Computed values

crystal  theory  remark  activation energy for migration of the Ag–vacancy pair on Cu sites along [1-10] [eV]
diffusion of silver atoms along the Σ9 coincidence-site-lattice symmetric tilt boundary (221)[1-10] in fcc copper  PBEsol  the same calculation in r2SCAN missed its lab check; may depend on the cell's width  0.77